Calculated properties

DFT (r2SCAN) gives Bi3O4Cl (P4/mmm) (lattice parameters set to Bi3O4Br values) a mean nearest-neighbor separation of 2.436 Å and an average distance from the Cl site to its 20 nearest neighbors of 3.679 Å.
DFT (r2SCAN) predicts that PbHgSe2 (P4/mmm) (lattice parameters set to PbHgTe2 values) has a mean nearest-neighbor separation of 2.945 Å and an average distance from the Se site to its 10 nearest neighbors of 3.518 Å.
DFT-PBEsol gives AgInTe2 (P3m1) (under biaxial strain of +1.6% in the (0001) plane, other dimensions fixed) a mean nearest-neighbor separation of 2.770 Å, a distance from tellurium to the closest atom in its first coordination shell of 2.728 Å and a maximum distance from Te to its first-shell neighbors of 2.938 Å.
hybrid DFT (HSE06) predicts that wurtz-stannite MgCu2SiS4 (under biaxial strain of +1.5% in the (100) plane, other dimensions fixed) has a mean nearest-neighbor separation of 2.233 Å, a distance from magnesium to the closest atom in its first coordination shell of 2.452 Å and a maximum distance from Mg to its first-shell neighbors of 2.496 Å.
DFT (r2SCAN) predicts that CdRhSi2 (P4/nmm) (on the lattice of ZnRhSi2) has a mean nearest-neighbor separation of 2.444 Å and an average distance from the Cd site to its 13 nearest neighbors of 2.890 Å.
DFT (r2SCAN) predicts that GaB2As3 (P63mc) (+1% biaxial strain in the (0001) plane, other dimensions held) has a mean nearest-neighbor separation of 2.147 Å, a distance from arsenic to the closest atom in its first coordination shell of 2.083 Å and a maximum distance from As to its first-shell neighbors of 2.438 Å.
rev-vdW-DF2 predicts that VPtS4 (Cm) (two-up, one-down spin sequence) has a mean nearest-neighbor separation of 2.332 Å.
r2SCAN+D3(BJ) gives TaSn3S8 (P-3m1) (under biaxial strain of -1.5% in the (0001) plane, other dimensions fixed) a mean nearest-neighbor separation of 2.525 Å, a distance from tantalum to the closest atom in its first coordination shell of 2.498 Å and a maximum distance from Ta to its first-shell neighbors of 2.498 Å.
DFT-PBEsol gives CsCl-type FeAl (under biaxial strain of +1.6% in the (111) plane, other dimensions fixed) a mean nearest-neighbor separation of 2.464 Å, a distance from aluminum to the closest atom in its first coordination shell of 2.464 Å and a maximum distance from Al to its first-shell neighbors of 2.499 Å.
DFT-PBEsol predicts that RbYO2 (R-3m) (under +1.12% shear between [11-20] and [1-100]) has a mean nearest-neighbor separation of 2.439 Å, a distance from oxygen to the closest atom in its first coordination shell of 2.293 Å and a maximum distance from O to its first-shell neighbors of 2.306 Å.
DFT (r2SCAN) predicts that a two-dimensional structure of CdBr2 (+1% in-plane uniaxial strain perpendicular to the shortest lattice vector) has a mean nearest-neighbor separation of 2.794 Å, a z_max − z_min of the atomic positions of 3.123 Å, a distance from cadmium to the closest atom in its first coordination shell of 2.794 Å, a maximum distance from Cd to its first-shell neighbors of 2.811 Å and an in-plane lateral strain of -0.325 %.
DFT (r2SCAN) predicts that PbGe4 (R-3m) (on the lattice of SnGe4) has a mean nearest-neighbor separation of 2.492 Å and an average distance from the Pb site to its 4 nearest neighbors of 2.818 Å.